delafossite copper indium oxide in R-3m, (11-20) surface plane, 10.1 Å thick layer
functional: PBE+D3
remark: doubtful: it includes the strain energy of another functional's geometry
surface energy σ: 1.09 J/m^2

YScInN3 in P3m1, V_Y⁰, 24-atom simulation cell, with respect to the elemental phases
functional: MS2
remark: doubtful: it includes the strain energy of another functional's geometry
formation enthalpy: 8.54 eV

Cd2SSe in R3m, (11-20) surface plane, 8.6 Å thick layer
functional: r²SCAN+rVV10
ionization energy: 6.15 eV

L12 Ni3Fe, (111) surface plane, 4.1 Å thick layer
functional: PBEsol
remark: doubtful: it includes the strain energy of another functional's geometry
surface energy σ: 2.37 J/m^2

CsRbSnBr3I3 in C2
functional: PET-OMAD-S (machine-learned potential)
remark: doubtful: the cell and its end members may not have kept one structure
mixing enthalpy with respect to Fmm2 Cs2SnBr3I3 and Fmm2 Rb2SnBr3I3: -2.046 meV per atom

211 MAX phase vanadium aluminum carbide, Vac_Al⁰, periodic cell with 32 atoms
functional: r2SCAN
average outward movement of the atoms coordinating the defect site: -0.011 angstrom
largest atomic shift in the host crystal: 0.069 angstrom

TiSi in Cmmm, (100) surface, 3.6 Å film
functional: PBE
remark: doubtful
density of electronic states g(E) within roughly 0.2 eV on either side of the Fermi level: 0.988 states/eV per atom

tin diselenide in Fd-3m, (001) surface plane, 8.3 Å thick layer
functional: PBEsol+D3(BJ)
remark: doubtful: it includes the strain energy of another functional's geometry
surface energy σ: 0.60 J/m^2

HZO in P-4m2, Bi_Zr, 1 out of 4
functional: PBE
total magnetization of the cell: 0.999 μB
largest atomic spin magnetic moment: 0.167 μB

Pt2GeSi in Pmn21, (100) surface plane, 5.4 Å thick layer
functional: PBE
remark: doubtful: it includes the strain energy of another functional's geometry
surface energy σ: 1.27 J/m^2

TiTaNbAl9 in Fmm2, Ga_Al (next to 8 Al, 1 Nb, 1 Ta and 2 Ti), 1 out of 27
functional: PET-OMat-S (machine-learned potential)
energy of substitution: 0.05 eV

HfZrCN in R3m
functional: vdW-DF
density of electronic states g(E) within roughly 0.2 eV on either side of the Fermi level: 0.248 states/eV per atom
average band velocity magnitude at E_F: 8.353 10⁵ m/s